First-principles data

We ran r²SCAN on the Tm-Zr compound TmZr3 (P63/mmc) (remark: −1.26 eV on another face) and found that its adsorption energy of H by r2SCAN is -1.04 eV.

When a (0001)-oriented surface of titanium indium nitride Ti2In2N (R-3m) is calculated with r²SCAN (remark: on (0001), next to In), the barrier to splitting gaseous H2O in r2SCAN is 0.75 eV, the barrier to splitting adsorbed H2O in r2SCAN is 1.00 eV, the transition-state energy for splitting H2O in r2SCAN is 0.751 eV and the energy of H2O's fragments side by side in r2SCAN is 0.00 eV.

When the (102) surface of HfPtZn (Pnma) is calculated with GGA-PBEsol, the surface energy is 1.75 J/m2.

When the barium titanium oxide Ba3TiO5 (I4/mcm) is calculated with r²SCAN, the electrons' distance to the next band at their edge is 0.50 eV, the holes' least distance to the next band, among the states near their edge is 0.00 eV, the hole mass in the lightest direction is 0.97 mₑ, the distance from the holes' edge to the other spin's is 0.00 eV and the holes' distance to the next band at their edge is 0.00 eV.

We ran r²SCAN on the copper gold germanide Cu6AuGe (P-6m2) and found that its density is 10.61 g/cm³, its energy above competing phases is 13 meV/atom, its cohesive energy is 3.84 eV/atom and its states at Fermi level is 0.30 per eV per atom.

We ran r²SCAN on a (10-13)-oriented surface of Gd-Pt-Sn compound GdPt2Sn (P63/mmc) and found that its work function is 3.79 eV.

When the neodymium tantalum oxide Nd5Ta2O12 (C2/m) is calculated with r²SCAN (remark: 4f levels left out), the calculated band gap is 0.00 eV.

When the La-Ni-Cd compound LaNiCd (P-62m) is calculated with r²SCAN, the shear modulus is 25 GPa and the Young's modulus is 68 GPa.

We ran r2SCAN+rVV10 on a (051)-oriented surface of copper gallium telluride Cu2GaTe3 (Imm2) and found that its surface energy is 0.57 J/m2.

We ran r2SCAN+rVV10 on the copper manganese telluride Cu2MnTe2 (P2/c) and found that its bulk modulus is 67 GPa.

When Ca2MgGe2 (C2/m) is calculated with r²SCAN, the formation energy is -0.64 eV/atom.

When Tm6Cu2Al (Immm) is calculated with r2SCAN+rVV10, the bulk modulus is 63 GPa.

When the Sc-Hf compound ScHf5 (P-62m) is calculated with r²SCAN, the formation energy is -0.01 eV/atom.

We ran HSE on Cu2AlBSe4 (I-4) and found that its calculated least direct gap is 2.64 eV and its calculated band gap with spin-orbit coupling is 2.58 eV.

We ran r2SCAN, against HSE06's band edges on a lutetium-on-hafnium substitution (Lu_Hf) in strontium hafnium oxide Sr2HfO4 (P42/ncm) and found that its defect's acceptor level, above the valence-band top is 1.49 eV and its defect's deepest level, from the nearer band edge is 1.49 eV.

We ran r2SCAN+rVV10 on the zinc rhodium oxide ZnRh2O4 (Fd-3m) and found that its elongation of the equilibrium shape is 1, its flatness of the equilibrium shape is 1, its mean surface energy of the equilibrium shape is 2.069 J/m² and its formation energy of a 5 nm particle is -1.002 eV per atom.